alpha-quartz SiO2 in P3221, B on Si's site next to N on O's site, charge -1, spin 1/2, about C1 symmetry, nucleus: O with 1 B at 1.47 Å and 1 Si at 1.58 Å, 2.42 Å from the atom with the most spin by DD-PBE0 on HSE06 geometries -> ¹⁷O hyperfine coupling (Axx + Ayy + Azz)/3 -23.7 MHz, ¹⁷O anisotropic hfi parameter (A∥ − a)/2 -5.15 MHz, ¹⁷O quadrupolar coupling constant CQ -6.25 MHz, Voronoi spin population of the atom 0.029 electrons